When ordered Hg₀.₇₅Zn₀.₂₅S₀.₅Te₀.₅ (space group Cm) is calculated with Stillinger-Weber (force field), the GH is 19.71 GPa, the Hill-averaged Young's modulus is 53.34 GPa, the maximum zone-centre vibrational frequency of the computational cell is 408.5 cm⁻¹, the Voigt-Reuss-Hill Poisson ratio ν_VRH is 0.353, the longitudinal wave velocity of the polycrystalline aggregate is 3.421 km s⁻¹ and the polycrystalline transverse sound velocity is 1.630 km s⁻¹.

When Na4Br3Cl (space group Pm-3m) is calculated with GGA-PBE, the GH is 12.17 GPa, the Hill-averaged Young's modulus is 30.57 GPa, the maximum zone-centre vibrational frequency of the computational cell is 150.6 cm⁻¹, the ΔH_mix relative to NaCl (Fm3̄m) and NaBr (Fm3̄m) is 8.107 meV/atom, the Voigt-Reuss-Hill Poisson ratio ν_VRH is 0.256 and the longitudinal wave velocity of the polycrystalline aggregate is 3.576 km s⁻¹.

We ran PET-MAD-S 1.6 (machine-learned potential) on Hf₃C₂N (space group C2/m) and found that its GH is 169.8 GPa, its Hill-averaged Young's modulus is 406.2 GPa, its Voigt-Reuss-Hill Poisson ratio ν_VRH is 0.196, its longitudinal wave velocity of the polycrystalline aggregate is 5.882 km s⁻¹, its polycrystalline transverse sound velocity is 3.616 km s⁻¹ and its Debye temperature (elastic) is 515.8 K.

We ran Stillinger-Weber (force field) on ordered Cd₀.₄Zn₀.₆S₀.₆Se₀.₄ (space group R3m) and found that its GH is 36.59 GPa, its Hill-averaged Young's modulus is 93.31 GPa, its stiffness matrix element C11 is 120.0 GPa, its stiffness matrix element C12 is 45.30 GPa, its stiffness matrix element C13 is 41.35 GPa and its stiffness matrix element C33 is 125.7 GPa.